Calculated properties

* amorphous InZnO_x (In/Zn = 1/5), O atom (bonded to 1 In and 3 Zn at 1.94 to 2.14 Å), defect-free, melt-quenched sample 2: r²SCAN with semicore states (remark: such values missed their lab check; a learned potential made the glass) C_Q(¹⁷O) 1.56 MHz